crystal & space group & system & theory & remark & result \\
\hline
Ni$_2$Cd$_3$ & P$\bar{3}$m1, no. 164 & using the Pd$_2$Cd$_3$ cell parameters & MS-B86bl & - & density of states within about 0.2 eV of the Fermi energy 0.646 states/eV per atom \\
WTi2C3 & Amm2 & - & HSE06 & - & density of states within about 0.2 eV of the Fermi energy 0.367 states/eV per atom \\
Ca2Ag3Au & R-3m & - & v2-sregTM & - & density of states within about 0.2 eV of the Fermi energy 0.606 states/eV per atom \\
Ti$_3$Cu$_2$ & I4/mmm, no. 139 & - & LDA & - & density of states within about 0.2 eV of the Fermi energy 1.105 states/eV per atom \\
PdAg & Fd-3m & - & rSCAN & doubtful & density of states within about 0.2 eV of the Fermi energy 0.465 states/eV per atom \\
Sb$_3$Ga$_2$N$_4$As & R3m, no. 160 & using the In$_3$Ga$_2$N$_4$As cell parameters & r2SCAN & doubtful & density of states within about 0.2 eV of the Fermi energy 0.200 states/eV per atom \\
VGaFe2 & P4/mmm & - & HSE06 & - & density of states within about 0.2 eV of the Fermi energy 0.038 states/eV per atom; Hill shear modulus 169.4 GPa; Young's modulus E in the Hill approximation 412.7 GPa; C11 456.3 GPa; C12 125.2 GPa; C13 144.0 GPa \\
WMoRu$_2$ & Cmmm, no. 65 & using the WMoPt$_2$ cell parameters & PBEsol & - & density of states within about 0.2 eV of the Fermi energy 1.196 states/eV per atom; mean Fermi velocity ⟨v$_F$⟩ 4.452 10⁵ m/s; Drude ħω_p (rms average over x, y and z) 8.598 eV; product of resistivity and electron mean free path, averaged over directions 4.360 10⁻¹⁶ Ω m² \\
Ti$_3$Mo$_2$Pt & P4/mmm, no. 123 & at a pressure of 6 GPa & rev-vdW-DF2 & - & density of states within about 0.2 eV of the Fermi energy 0.980 states/eV per atom \\
Rh$_2$AgIn & P4/mmm, no. 123 & - & optB88-vdW & - & density of states within about 0.2 eV of the Fermi energy 1.102 states/eV per atom; mean Fermi velocity ⟨v$_F$⟩ 3.080 10⁵ m/s \\
CaYRh2 & Fm-3m & - & r2SCAN & - & density of states within about 0.2 eV of the Fermi energy 0.343 states/eV per atom; mean Fermi velocity ⟨v$_F$⟩ 8.312 10⁵ m/s; Drude ħω_p (rms average over x, y and z) 5.795 eV; product of resistivity and electron mean free path, averaged over directions 12.82 10⁻¹⁶ Ω m² \\
Mo6RhNi & Pm-3 & - & rev-vdW-DF2 & - & density of states within about 0.2 eV of the Fermi energy 1.230 states/eV per atom \\